First-principles data

r²SCAN gives an O atom (bonded to 1 Ga and 2 Zn; 2.99 Å from the defect) at an O vacancy holding one H (charge +1; as H on metal; the missing O was bonded to 1 In, 1 Ga and 1 Zn; nearest metals Ga at 1.5 Å, Zn at 2.4 Å, In at 3.3 Å, Zn at 3.4 Å and Zn at 3.4 Å) in low-density a-InGaZnO4 model with ρ = 5.24 g·cm⁻³ (remark: not checked against measurements; a learned potential made the glass; without the cell's charged background, about 0.2 eV higher per unit of positive charge; with the core hole its sign may differ) an O 1s binding energy shift in the initial-state approximation, relative to the O mean in the pristine film of -0.13 eV and an initial-state O 1s core-level shift (CLS) from the same atom's binding energy in the pristine structure of 0.25 eV.